- W2La3N6(101) surface (I4/mmm, tetragonal), 3.9 Å thick: HSE06 density of states within about 0.2 eV of the Fermi level 0.232 states/eV per atom
- Fe4HfGe2(100) surface (P4_2/mnm, tetragonal), 10.4 Å thick: PBEsol density of states within about 0.2 eV of the Fermi level 0.874 states/eV per atom, spin polarisation near the Fermi level 3.75 %, largest spin moment on one atom 2.401 μB